Relaxed structures from a DFT study of Cl on C's site at the C core of the Frank partial of vacancy type in SiC (P63mc)

They can include metastable forms and reference structures, such as a clean host or a free molecule. Learned potentials proposed many of the starting structures, and made any amorphous part.

The defect in the dipole's cell (C359ClSi360, charge +1), relaxed in r2SCAN:
720
Lattice="15.9459 -19.0004 0.0069 16.0182 19.0004 0.1043 0 0 12.3107" pbc="T T T"
C 15.933 -9.073 0.033
Si 19.47 -8.433 0.05
C 14.19 -6.485 0.047
C 10.682 -3.68 0.048
C 21.25 -8.994 0.053
C 19.477 -6.546 0.07
Si 15.979 -5.928 0.064
Si 21.233 -5.864 0.073
C 16.025 -4.058 0.096
C 21.25 -3.999 0.092
Si 17.791 -3.437 0.103
Si 12.534 -3.324 0.087
C 17.871 -1.565 0.141
C 12.651 -1.496 0.149
Si 16.132 -0.934 0.146
Si 21.358 -0.915 0.146
C 8.991 2.928 0.111
C 14.298 3.413 0.144
C 19.496 3.418 0.148
Si 10.746 3.772 0.136
Si 21.252 3.984 0.143
Si 16.038 4.056 0.14
C 10.696 5.624 0.103
Si 7.125 5.76 0.06
C 21.278 5.845 0.106
C 16.013 5.929 0.116
Si 12.466 6.385 0.108
Si 17.773 6.565 0.112
C 7.127 7.662 0.062
C 12.47 8.261 0.09
C 17.768 8.456 0.092
Si 10.662 8.691 0.081
Si 15.991 9.074 0.09
C 10.662 10.569 0.064
Si 10.927 -0.851 0.175
C 11.018 0.931 0.237
C 16.13 0.931 0.177
Si 9.196 1.088 0.25
Si 19.543 1.548 0.212
Si 14.397 1.554 0.184
C 21.279 0.914 0.298
C 25.26 0.458 1.348
Si 0.772 0.32 1.446
C 16.783 -16.756 1.485
C 18.619 -14.202 1.53
C 13.234 -14.039 1.509
Si 15.031 -13.489 1.522
C 15.041 -11.57 1.548
C 9.732 -11.103 1.524
Si 13.285 -10.822 1.541
C 7.943 -8.401 1.513
Si 11.512 -8.146 1.541
C 6.148 -5.719 1.498
Si 7.968 -5.315 1.514
C 7.986 -3.412 1.487
C 2.6 -2.921 1.47
Si 4.412 -2.354 1.472
Si 24.227 -1.104 1.539
C 4.372 -0.362 1.461
Si 27.185 0.529 1.485
C 6.308 2.29 1.526
Si 2.661 2.878 1.485
Si 20.405 -13.515 1.55
C 20.402 -11.589 1.575
Si 18.606 -10.995 1.565
C 18.596 -9.096 1.582
C 13.262 -8.928 1.557
C 23.922 -8.743 1.6
Si 16.827 -8.456 1.578
Si 22.115 -8.302 1.596
C 16.84 -6.567 1.6
C 22.114 -6.436 1.609
C 11.511 -6.257 1.553
Si 18.607 -5.936 1.611
Si 13.335 -5.827 1.585
Si 23.862 -5.709 1.6
C 18.643 -4.064 1.636
C 13.385 -3.976 1.621
C 23.841 -3.89 1.597
Si 15.175 -3.415 1.636
Si 20.394 -3.405 1.638
Si 9.808 -3.018 1.604
Si 25.494 -2.976 1.593
C 29.104 -2.935 1.573
C 30.884 -0.309 1.552
Si 6.065 0.373 1.638
C 27.367 2.519 1.57
Si 29.187 3.025 1.585
Si 8.053 3.331 1.637
Si 23.88 3.796 1.579
C 8.023 5.231 1.618
C 23.935 5.642 1.593
Si 25.756 5.998 1.607
Si 9.781 6.111 1.636
Si 20.416 6.498 1.644
C 9.796 7.99 1.622
Si 7.981 8.382 1.603
C 15.123 8.422 1.632
C 20.416 8.38 1.628
Si 23.994 8.708 1.616
Si 13.33 8.945 1.627
Si 18.651 9.061 1.631
C 13.317 10.843 1.608
C 18.631 10.956 1.619
Si 11.509 11.302 1.602
Si 22.191 11.376 1.617
Si 16.848 11.622 1.61
C 11.492 13.216 1.591
C 16.824 13.545 1.595
Si 13.211 14.087 1.585
Si 18.613 14.148 1.594
Si 14.962 16.751 1.566
C 15.261 -1.55 1.675
C 20.49 -1.545 1.678
Si 13.531 -0.91 1.69
Si 18.732 -0.938 1.683
C 13.556 0.931 1.721
C 18.7 0.926 1.74
Si 16.965 1.562 1.714
C 11.681 3.327 1.681
C 16.9 3.437 1.681
C 22.096 3.356 1.686
Si 13.416 3.994 1.677
Si 18.646 4.051 1.682
C 13.374 5.844 1.651
C 18.643 5.926 1.655
Si 15.129 6.536 1.651
C 9.9 -1.176 1.761
Si 11.814 1.51 1.759
Si 22.172 1.511 1.875
C 8.725 -0.045 1.984
C 7.262 -0.547 2.653
Si 24.481 1.272 2.833
C 14.04 -16.693 3.017
Si 15.87 -16.098 3.03
Si 5.299 -4.976 3.03
C 5.328 -3.021 3.003
Si 7.152 -2.527 2.955
C 1.668 -0.332 2.999
C 28.057 -0.271 3.049
Si 3.47 0.307 3.004
C 3.562 2.242 3.036
C 15.914 -14.174 3.058
Si 17.711 -13.554 3.073
Si 12.383 -13.299 3.052
C 17.716 -11.636 3.099
C 12.385 -11.385 3.076
Si 15.941 -10.968 3.092
Si 21.261 -10.879 3.123
Si 10.639 -10.575 3.066
C 15.932 -9.073 3.11
C 21.249 -8.994 3.13
C 10.602 -8.682 3.076
Si 14.176 -8.364 3.102
Si 19.469 -8.432 3.127
Si 24.796 -8.036 3.14
Si 8.849 -7.876 3.058
C 14.19 -6.485 3.122
C 19.477 -6.546 3.147
C 24.797 -6.167 3.138
C 8.835 -5.981 3.051
Si 15.978 -5.928 3.14
Si 10.66 -5.577 3.099
Si 26.517 -5.266 3.136
C 10.697 -3.709 3.136
Si 22.989 -3.316 3.135
C 26.49 -3.337 3.13
Si 28.153 -2.334 3.107
C 23.155 -1.42 3.109
Si 29.952 0.354 3.088
Si 5.366 2.947 3.079
C 24.7 3.09 3.097
Si 26.545 3.322 3.118
C 5.375 4.884 3.092
C 26.603 5.245 3.143
Si 7.116 5.762 3.145
Si 23.076 6.321 3.144
C 7.124 7.663 3.14
C 10.661 10.567 3.142
Si 14.17 11.551 3.145
C 14.139 13.492 3.129
C 19.517 13.493 3.133
Si 15.915 14.181 3.129
C 15.888 16.11 3.112
Si 17.701 16.74 3.113
Si 21.232 -5.864 3.15
C 16.025 -4.058 3.17
C 21.25 -3.999 3.169
Si 17.791 -3.437 3.179
Si 12.543 -3.334 3.167
C 17.869 -1.565 3.214
C 12.676 -1.507 3.234
Si 16.129 -0.934 3.216
Si 21.359 -0.915 3.223
C 16.126 0.93 3.246
Si 14.391 1.552 3.249
C 8.986 2.875 3.189
C 14.299 3.412 3.217
C 19.497 3.418 3.225
Si 10.741 3.757 3.21
Si 21.253 3.984 3.221
Si 16.038 4.056 3.215
C 10.69 5.613 3.181
C 21.278 5.845 3.185
C 16.013 5.928 3.193
Si 12.462 6.381 3.185
Si 17.773 6.565 3.191
C 23.076 8.196 3.154
C 12.468 8.257 3.168
C 17.766 8.455 3.173
Si 10.66 8.688 3.159
Si 21.318 8.939 3.165
Si 15.99 9.074 3.169
C 21.296 10.829 3.158
C 15.969 10.977 3.153
Si 19.53 11.569 3.151
Si 10.964 -0.869 3.271
C 11.031 0.92 3.323
Si 19.546 1.548 3.288
C 21.281 0.914 3.374
Si 9.213 1.031 3.426
Si 6.326 0.264 4.387
C 25.259 0.459 4.426
C 7.994 -3.321 4.509
C 2.617 -2.906 4.544
Si 4.439 -2.311 4.533
C 4.468 -0.353 4.473
Si 0.759 0.322 4.542
C 16.773 -16.754 4.571
C 18.613 -14.196 4.614
C 13.234 -14.038 4.587
Si 15.031 -13.488 4.602
Si 20.397 -13.505 4.64
C 15.042 -11.57 4.626
C 9.732 -11.101 4.602
Si 18.603 -10.992 4.645
Si 13.286 -10.823 4.619
C 13.264 -8.929 4.635
C 7.942 -8.398 4.593
Si 11.514 -8.149 4.621
C 11.517 -6.265 4.636
C 6.161 -5.685 4.571
Si 7.966 -5.237 4.562
Si 24.226 -1.104 4.617
C 30.877 -0.308 4.637
Si 27.184 0.53 4.565
C 6.339 2.303 4.582
C 27.366 2.519 4.648
Si 2.647 2.886 4.581
Si 14.96 16.752 4.648
C 20.398 -11.582 4.656
C 18.594 -9.094 4.66
C 23.922 -8.741 4.677
Si 16.826 -8.455 4.655
Si 22.115 -8.302 4.674
C 16.839 -6.566 4.677
C 22.114 -6.435 4.687
Si 18.606 -5.936 4.688
Si 13.338 -5.83 4.665
Si 23.862 -5.709 4.678
C 18.642 -4.064 4.712
C 13.393 -3.98 4.701
C 23.84 -3.889 4.675
Si 15.181 -3.416 4.714
Si 20.394 -3.405 4.715
Si 9.817 -3.008 4.682
Si 25.494 -2.976 4.671
C 29.103 -2.935 4.652
Si 29.187 3.025 4.665
Si 8.043 3.325 4.705
Si 23.88 3.796 4.657
C 8.028 5.229 4.691
C 23.935 5.643 4.671
C 13.376 5.845 4.727
C 18.644 5.926 4.732
Si 25.756 6 4.685
Si 9.78 6.109 4.712
Si 15.13 6.537 4.728
Si 20.417 6.5 4.722
C 9.796 7.989 4.699
Si 7.981 8.385 4.68
C 15.123 8.422 4.71
C 20.416 8.382 4.706
Si 23.993 8.712 4.695
Si 13.33 8.944 4.704
Si 18.654 9.069 4.707
C 13.317 10.843 4.686
C 18.637 10.969 4.693
Si 11.508 11.302 4.679
Si 22.199 11.4 4.691
Si 16.853 11.629 4.687
C 11.492 13.216 4.669
C 16.835 13.552 4.67
Si 13.211 14.088 4.664
Si 18.629 14.165 4.669
C 15.277 -1.553 4.753
C 20.491 -1.545 4.754
C 9.95 -1.174 4.847
Si 13.553 -0.912 4.768
Si 18.733 -0.939 4.758
C 13.574 0.93 4.795
C 18.703 0.925 4.813
Si 11.837 1.513 4.831
Si 16.97 1.561 4.784
C 11.688 3.328 4.751
C 16.903 3.437 4.755
C 22.095 3.356 4.764
Si 13.421 3.995 4.75
Si 18.647 4.051 4.758
Si 22.17 1.51 4.954
C 8.768 -0.063 5.094
C 7.295 -0.558 5.698
Si 24.479 1.273 5.912
Si 7.177 -2.51 6.001
Si 3.555 0.309 6.049
C 14.039 -16.692 6.098
Si 15.869 -16.097 6.115
C 15.913 -14.172 6.139
Si 12.383 -13.298 6.13
Si 10.638 -10.571 6.144
Si 8.847 -7.856 6.128
C 8.831 -5.952 6.111
Si 5.308 -4.955 6.102
C 5.344 -3.006 6.07
C 1.713 -0.325 6.063
C 28.055 -0.271 6.129
C 3.586 2.241 6.106
Si 5.399 2.926 6.13
Si 17.71 -13.554 6.157
C 17.716 -11.636 6.179
C 12.384 -11.383 6.154
Si 15.94 -10.968 6.171
Si 21.261 -10.877 6.202
C 15.933 -9.072 6.188
C 21.248 -8.992 6.208
C 10.6 -8.677 6.154
Si 14.176 -8.364 6.18
Si 19.469 -8.431 6.205
Si 24.796 -8.035 6.218
C 14.191 -6.486 6.203
C 19.476 -6.545 6.225
C 24.796 -6.166 6.216
Si 15.979 -5.928 6.219
Si 21.232 -5.864 6.228
Si 10.661 -5.57 6.174
Si 26.517 -5.266 6.214
C 16.026 -4.059 6.25
C 21.249 -3.999 6.246
C 10.708 -3.705 6.213
Si 12.551 -3.332 6.245
Si 22.988 -3.316 6.213
C 26.489 -3.337 6.208
Si 28.152 -2.333 6.186
C 23.154 -1.42 6.187
Si 29.951 0.355 6.171
C 24.7 3.09 6.175
Si 26.545 3.323 6.196
C 5.382 4.882 6.166
C 26.603 5.246 6.22
Si 7.115 5.766 6.215
Si 23.076 6.322 6.221
C 7.124 7.667 6.214
C 23.076 8.197 6.231
C 12.469 8.259 6.246
C 17.768 8.46 6.248
Si 10.661 8.69 6.235
Si 21.32 8.947 6.24
Si 15.992 9.078 6.245
C 10.661 10.569 6.219
C 21.301 10.84 6.231
C 15.972 10.981 6.228
Si 14.172 11.554 6.221
Si 19.534 11.579 6.227
C 14.144 13.495 6.205
C 19.525 13.502 6.21
Si 15.923 14.186 6.205
C 15.898 16.116 6.188
Si 17.719 16.749 6.187
Si 17.793 -3.438 6.257
C 17.877 -1.566 6.292
C 12.705 -1.508 6.311
Si 11.004 -0.858 6.344
Si 16.14 -0.935 6.294
Si 21.357 -0.915 6.301
C 16.145 0.929 6.319
Si 14.418 1.554 6.317
C 9.003 2.878 6.255
C 14.308 3.414 6.289
C 19.495 3.418 6.303
Si 10.752 3.761 6.28
Si 21.252 3.984 6.299
Si 16.044 4.058 6.29
C 10.694 5.616 6.255
C 21.278 5.845 6.262
C 16.016 5.931 6.269
Si 12.466 6.383 6.261
Si 17.775 6.568 6.266
C 11.068 0.932 6.394
Si 19.543 1.547 6.366
C 21.278 0.913 6.452
Si 9.25 1.039 6.504
Si 6.364 0.246 7.391
C 4.512 -0.357 7.539
C 25.258 0.459 7.504
C 16.787 -16.754 7.648
C 6.165 -5.679 7.646
Si 7.969 -5.228 7.631
C 8.005 -3.316 7.584
C 2.628 -2.903 7.62
Si 4.455 -2.306 7.598
Si 0.791 0.322 7.613
Si 27.183 0.53 7.643
C 6.369 2.298 7.646
C 18.62 -14.202 7.692
C 13.233 -14.038 7.666
Si 15.03 -13.487 7.68
Si 20.406 -13.513 7.715
C 15.041 -11.569 7.705
C 20.401 -11.585 7.734
C 9.731 -11.1 7.679
Si 18.605 -10.993 7.723
Si 13.285 -10.822 7.697
C 18.595 -9.095 7.739
C 13.263 -8.928 7.713
Si 16.827 -8.455 7.734
C 7.943 -8.392 7.665
Si 11.513 -8.145 7.699
C 11.514 -6.259 7.716
Si 13.337 -5.829 7.744
Si 25.494 -2.976 7.749
C 29.106 -2.933 7.729
Si 24.226 -1.104 7.694
C 30.892 -0.306 7.711
C 27.365 2.519 7.726
Si 2.67 2.875 7.656
Si 29.186 3.026 7.743
Si 23.879 3.796 7.734
C 23.935 5.643 7.748
C 11.493 13.217 7.745
C 16.839 13.554 7.747
Si 13.212 14.089 7.74
Si 18.634 14.17 7.745
Si 14.967 16.755 7.724
C 23.922 -8.74 7.755
Si 22.115 -8.301 7.752
C 16.839 -6.566 7.756
C 22.113 -6.435 7.765
Si 18.606 -5.935 7.767
Si 23.862 -5.708 7.756
C 18.642 -4.064 7.792
C 13.392 -3.98 7.783
C 23.84 -3.889 7.753
Si 15.182 -3.417 7.795
Si 20.393 -3.405 7.794
Si 9.827 -2.996 7.75
C 15.289 -1.555 7.833
C 20.49 -1.545 7.833
Si 13.571 -0.911 7.846
Si 18.732 -0.939 7.839
Si 8.059 3.349 7.761
C 11.708 3.342 7.82
C 16.9 3.437 7.836
C 22.095 3.355 7.842
Si 13.434 4.004 7.824
Si 18.646 4.051 7.837
C 8.03 5.245 7.758
C 13.384 5.852 7.803
C 18.644 5.926 7.809
Si 25.755 6 7.763
Si 9.785 6.116 7.786
Si 15.135 6.541 7.804
Si 20.417 6.5 7.798
C 9.797 7.994 7.775
Si 7.982 8.386 7.756
C 15.125 8.425 7.786
C 20.416 8.383 7.78
Si 23.994 8.715 7.77
Si 13.332 8.947 7.78
Si 18.654 9.071 7.782
C 13.318 10.845 7.762
C 18.639 10.971 7.767
Si 11.509 11.304 7.756
Si 22.201 11.406 7.766
Si 16.855 11.631 7.763
C 9.988 -1.163 7.9
C 13.62 0.93 7.858
C 18.7 0.925 7.894
Si 11.905 1.531 7.878
Si 16.966 1.56 7.867
Si 22.169 1.51 8.032
C 8.825 -0.048 8.136
C 7.383 -0.549 8.709
Si 24.478 1.273 8.99
C 5.349 -3.006 9.144
Si 7.172 -2.511 9.063
C 1.731 -0.327 9.138
Si 3.611 0.289 9.141
C 14.042 -16.692 9.173
Si 15.874 -16.098 9.187
C 15.915 -14.173 9.215
Si 17.713 -13.555 9.23
Si 12.382 -13.298 9.208
C 12.383 -11.384 9.232
Si 15.941 -10.968 9.248
Si 10.638 -10.572 9.221
C 10.6 -8.679 9.231
Si 8.848 -7.863 9.202
C 8.832 -5.959 9.183
Si 5.308 -4.959 9.177
C 28.059 -0.27 9.204
Si 29.958 0.355 9.243
C 3.611 2.231 9.186
Si 5.425 2.91 9.195
C 5.394 4.873 9.243
C 17.717 -11.637 9.255
Si 21.263 -10.878 9.279
C 15.933 -9.073 9.266
C 21.249 -8.992 9.286
Si 14.176 -8.364 9.258
Si 19.47 -8.432 9.283
Si 24.797 -8.035 9.295
C 14.19 -6.485 9.282
C 19.477 -6.545 9.303
C 24.797 -6.166 9.294
Si 15.979 -5.928 9.298
Si 21.232 -5.864 9.306
Si 10.658 -5.562 9.254
Si 26.518 -5.265 9.291
C 16.026 -4.058 9.33
C 21.249 -3.999 9.325
C 10.692 -3.689 9.299
Si 17.792 -3.438 9.337
Si 12.546 -3.328 9.325
Si 22.988 -3.316 9.291
C 26.49 -3.337 9.285
Si 28.154 -2.333 9.262
C 23.154 -1.42 9.265
C 9.042 2.95 9.306
C 24.699 3.09 9.252
Si 26.544 3.323 9.274
Si 10.777 3.79 9.349
C 26.602 5.246 9.298
C 10.708 5.634 9.331
Si 7.122 5.768 9.29
C 21.278 5.845 9.339
C 16.014 5.929 9.348
Si 23.076 6.322 9.298
Si 12.473 6.391 9.338
Si 17.774 6.565 9.343
C 7.126 7.668 9.292
C 23.076 8.198 9.307
C 12.473 8.264 9.323
C 17.767 8.456 9.322
Si 10.664 8.693 9.312
Si 21.319 8.943 9.314
Si 15.992 9.077 9.321
C 10.662 10.57 9.296
C 21.299 10.834 9.304
C 15.971 10.979 9.303
Si 14.172 11.554 9.298
Si 19.534 11.575 9.304
C 14.143 13.495 9.281
C 19.525 13.5 9.289
Si 15.922 14.186 9.281
C 15.901 16.116 9.264
Si 17.725 16.749 9.262
C 17.874 -1.566 9.374
C 12.712 -1.507 9.387
Si 16.136 -0.935 9.379
Si 21.357 -0.915 9.379
Si 11.016 -0.843 9.404
C 11.175 0.943 9.42
C 16.136 0.929 9.408
Si 19.542 1.548 9.445
Si 14.405 1.554 9.41
C 14.3 3.414 9.375
C 19.495 3.418 9.381
Si 21.251 3.984 9.376
Si 16.04 4.056 9.372
C 21.277 0.914 9.531
Si 9.412 1.164 9.466
Si 6.893 0.382 10.371
C 4.526 -0.384 10.641
C 25.26 0.459 10.581
C 16.789 -16.756 10.72
C 13.234 -14.038 10.742
C 7.943 -8.397 10.742
C 6.153 -5.706 10.725
Si 7.968 -5.285 10.705
C 7.975 -3.351 10.675
C 2.622 -2.918 10.7
Si 4.45 -2.312 10.673
Si 0.791 0.319 10.678
Si 27.185 0.53 10.719
C 6.444 2.327 10.721
Si 2.671 2.875 10.719
C 18.622 -14.202 10.765
Si 15.031 -13.488 10.756
Si 20.41 -13.518 10.786
C 15.041 -11.569 10.781
C 20.403 -11.589 10.811
C 9.731 -11.102 10.757
Si 18.607 -10.996 10.8
Si 13.285 -10.822 10.774
C 18.596 -9.096 10.816
C 13.262 -8.928 10.79
C 23.923 -8.741 10.833
Si 16.827 -8.456 10.811
Si 22.116 -8.302 10.829
Si 11.512 -8.146 10.775
C 16.84 -6.567 10.834
C 22.114 -6.435 10.842
C 11.512 -6.259 10.791
Si 18.607 -5.936 10.844
Si 13.335 -5.828 10.822
Si 23.862 -5.709 10.833
C 23.841 -3.889 10.83
Si 9.791 -2.959 10.825
Si 25.494 -2.976 10.826
C 29.106 -2.934 10.806
Si 24.226 -1.104 10.772
C 30.892 -0.308 10.785
C 27.366 2.519 10.803
Si 29.187 3.025 10.819
Si 8.093 3.373 10.841
Si 23.879 3.796 10.812
C 8.046 5.258 10.837
C 23.934 5.643 10.825
Si 25.755 5.999 10.84
Si 7.983 8.384 10.834
Si 23.994 8.711 10.847
C 13.318 10.845 10.841
C 18.632 10.958 10.839
Si 11.509 11.303 10.834
Si 22.194 11.384 10.842
Si 16.85 11.625 10.84
C 11.493 13.216 10.823
C 16.83 13.547 10.822
Si 13.212 14.088 10.817
Si 18.622 14.158 10.82
Si 14.966 16.753 10.798
C 18.643 -4.064 10.87
C 13.387 -3.977 10.862
Si 15.178 -3.415 10.873
Si 20.394 -3.405 10.872
C 15.275 -1.552 10.917
C 20.49 -1.545 10.912
C 9.896 -1.089 10.92
Si 13.55 -0.909 10.932
Si 18.732 -0.938 10.918
C 8.83 0.248 10.947
Si 16.964 1.561 10.949
C 11.684 3.336 10.915
C 16.899 3.437 10.915
C 22.095 3.356 10.92
Si 13.421 3.997 10.911
Si 18.645 4.051 10.915
C 13.378 5.848 10.884
C 18.643 5.926 10.887
Si 9.792 6.122 10.864
Si 15.132 6.538 10.883
Si 20.416 6.499 10.875
C 9.8 7.997 10.853
C 15.125 8.423 10.864
C 20.416 8.38 10.857
Si 13.332 8.947 10.859
Si 18.652 9.062 10.857
C 13.584 0.932 10.964
C 18.699 0.926 10.974
Si 11.851 1.52 10.992
Si 22.169 1.511 11.109
Si 24.48 1.272 12.067
C 14.042 -16.693 12.249
C 5.266 -3.14 12.243
Si 7.096 -2.996 12.245
C 1.712 -0.332 12.216
Si 3.565 0.295 12.165
C 3.599 2.231 12.249
Si 15.873 -16.099 12.26
C 15.915 -14.174 12.29
Si 17.712 -13.556 12.304
Si 12.383 -13.299 12.285
C 17.717 -11.637 12.331
C 12.384 -11.385 12.309
Si 15.941 -10.969 12.325
Si 10.638 -10.575 12.299
C 10.6 -8.682 12.308
Si 14.176 -8.364 12.335
Si 8.848 -7.872 12.284
C 8.828 -5.97 12.272
Si 10.653 -5.563 12.323
Si 5.244 -5.061 12.262
Si 28.154 -2.334 12.339
C 23.155 -1.42 12.343
Cl 6.887 -0.818 12.271
C 28.058 -0.271 12.281
Si 29.956 0.354 12.318
Si 5.412 2.904 12.258
C 24.7 3.09 12.33
C 5.395 4.863 12.317
C 15.896 16.112 12.342
Si 17.715 16.743 12.334
Si 21.264 -10.88 12.355
Si 24.797 -8.036 12.373
C 24.797 -6.167 12.371
Si 26.518 -5.266 12.369
Si 22.989 -3.316 12.368
C 26.49 -3.337 12.363
Si 26.545 3.322 12.351
C 26.603 5.245 12.375
Si 23.076 6.321 12.376
C 23.076 8.196 12.385
Si 21.317 8.937 12.394
C 21.293 10.826 12.385
C 15.97 10.977 12.383
Si 19.512 11.545 12.383
Si 14.171 11.552 12.377
C 14.141 13.493 12.36
C 19.478 13.451 12.368
Si 15.919 14.182 12.359
